Simulation summary

compound & symmetry & case & method & cell volume per atom [Å³ per atom] \\
\hline
LaOH & R-3m & - & DFT-PBEsol & 15.3 \\
In2SbTe & P4/mmm & - & rSCAN & 28.9 \\
SrMg4InPd2 & Immm & - & DFT-PBEsol & 22.4 \\
Ag2Al & P-62m & - & DFT-PBEsol & 16.1 \\
SrCa3O4 & Pm-3m & +2% biaxial strain in the (001) plane & r2SCAN+D3(BJ)-ATM & 15.0 \\
CuAuCdSiTe4 & I-4 & - & DFT-PBEsol & 28.6 \\
La2Rh6BC & Fm-3m & - & DFT-r2SCAN & 15.3 \\
Ta2W2CN3 & P3m1 & - & SCAN & 10.5 \\
RbSrCaO6I & R3 & at 2.5 GPa & PBEsol+D3(BJ) & 15.0 \\
BeS & P42/mnm & - & B1WC & 14.8 \\
Zr2RhZn & Fm-3m & - & optPBE-vdW & 18.5 \\
HfZrTi2N4 & Pmm2 & - & r2SCAN+D3(BJ)+SOC & 10.6 \\
Ti2SnN & R-3m & - & DFT-r2SCAN & 14.7 \\
Na2TeBr4I2 & I4/m & - & DFT-r2SCAN & 37.3 \\
K2PtTe2 & Immm & - & LAK & 33.6 \\
Mg2Cd3S4Te & R3m & - & DFT-r2SCAN & 26.3 \\